According to rVV10, InAl2P3 (P3m1) has a calculated density of 3.594 g/cm³, an average nearest-neighbor distance of 2.566 Å, a length of lattice vector a of 3.592 Å, a lattice parameter c of 10.82 Å and an average distance from the P site to its first coordination shell of 3.036 Å.
At the PBE level, HgPb₂S₃ (P3̄m1) shows a calculated density of 7.847 g/cm³, an average nearest-neighbor distance of 2.915 Å, a length of lattice vector a of 4.151 Å, a lattice parameter c of 20.17 Å and an average nearest-neighbor distance at the 6-coordinate Hg site of 2.839 Å.
At the PBE level, AlGa3N4 (Pm) shows a calculated density of 5.284 g/cm³, an average nearest-neighbor distance of 1.935 Å, a length of lattice vector a of 5.194 Å, a lattice constant b of 3.195 Å, a lattice parameter c of 5.532 Å and a lattice angle β of the conventional cell of 90.04 degrees.
At the PBE level, VMnMg₂O₆ (P4/mmm) shows a calculated density of 3.989 g/cm³, an average nearest-neighbor distance of 1.984 Å, a length of lattice vector a of 3.742 Å, a lattice parameter c of 7.446 Å and an average nearest-neighbor distance at the 12-coordinate Mg site of 2.649 Å.
According to PBE+D3(BJ), Al2SbBi (P4mm) has a calculated density of 6.004 g/cm³, an average nearest-neighbor distance of 2.799 Å, a length of lattice vector a of 4.260 Å, a lattice parameter c of 5.863 Å and an average nearest-neighbor distance at the 12-coordinate Al site of 3.363 Å.
According to PBEsol, rock salt ScN ((001)-plane biaxial strain: -2%) has a calculated density of 4.511 g/cm³, an average nearest-neighbor distance of 2.192 Å, a shortest Sc–neighbor distance in the first coordination shell of 2.192 Å, a longest center-to-vertex distance in the Sc coordination polyhedron of 2.259 Å and a relative change in the (001) interplanar spacing of 1.037 %. In the lab, unstrained ScN (cubic, Fm-3m) shows a density of 4.21 g/cm³ (theoretical density).
According to rev-vdW-DF2, WZr₂SnTe₈ (P3m1) has a calculated density of 7.164 g/cm³, an average nearest-neighbor distance of 2.880 Å, a length of lattice vector a of 3.899 Å, a lattice parameter c of 26.51 Å and an average nearest-neighbor distance at the 3-coordinate Te site of 2.882 Å.
According to PBEsol, SbAlPAs (P3m1) has a calculated density of 3.953 g/cm³, an average nearest-neighbor distance of 2.486 Å, a length of lattice vector a of 3.881 Å, a lattice parameter c of 8.201 Å and an average nearest-neighbor distance at the 4-coordinate Sb site of 2.894 Å.